Simulation summary

crystal  symmetry  system  theory  remark  result
diamond cubic Si  Fd-3m, no. 227  substitutional In impurity paired with an O interstitial defect, charge state +1  r2SCAN meta-GGA  such values missed their lab check; one k-point can split like atoms by about 0.3 eV; the frozen core may make Si's shifts 10 to 20% too large  initial-state Si 2p core-level binding energy shift relative to the pristine crystal for an atom 1.9 Å from the defect center 1.36 eV; initial-state Si 2p core-level binding energy shift relative to the pristine crystal for an atom 2.8 Å from the defect center 0.91 eV; initial-state Si 2p core-level binding-energy shift relative to the perfect crystal, averaged over 2 atoms 2.9 Å from the defect center -0.08 eV; initial-state Si 2p core-level binding energy shift relative to the pristine crystal for an atom 3.4 Å from the defect center 0.50 eV; initial-state Si 2p core-level binding-energy shift relative to the perfect crystal, averaged over 2 atoms 3.5 Å from the defect center 0.34 eV; initial-state Si 2p core-level binding energy shift relative to the pristine crystal for an atom 3.6 Å from the defect center 0.18 eV
β-Si3N4  P63/m  Si on N's site next to a vacancy of N, charge +2, on the N site with 3 Si at 1.73 to 1.74 Å and the N site with 3 Si at 1.73 Å  r2SCAN meta-GGA  such values missed their lab check; the frozen core may make Si's shifts 10 to 20% too large  initial-state Si 2p core-level binding energy shift relative to the pristine crystal for an atom 1.3 Å from the defect center -1.47 eV; initial-state Si 2p core-level binding energy shift relative to the pristine crystal for an atom 1.4 Å from the defect center 0.55 eV; initial-state Si 2p core-level binding energy shift relative to the pristine crystal for an atom 1.9 Å from the defect center 1.37 eV; initial-state Si 2p core-level binding energy shift relative to the pristine crystal for an atom 2.8 Å from the defect center 0.18 eV; initial-state Si 2p core-level binding energy shift relative to the pristine crystal for an atom 3.0 Å from the defect center 1.31 eV; initial-state Si 2p core-level binding energy shift relative to the pristine crystal for an atom 3.3 Å from the defect center 0.20 eV